At the ωB97X-D3(BJ) level, gaseous ScH2⁻ (singlet, anion of: scandium dihydride) shows a Sc-H distance (center to ligand) of 1.914 Å and a H-Sc-H angle of 116 degrees.
At the PBE0-D3(BJ) level, gaseous ScHCl2 shows a Sc-H distance (centre to ligand) of 1.794 Å, a Sc-Cl distance (centre to ligand) of 2.278 Å, an intrinsic atomic orbital charge on the central Sc of 1.31 e and a Bader charge on the central Sc of 1.97 e.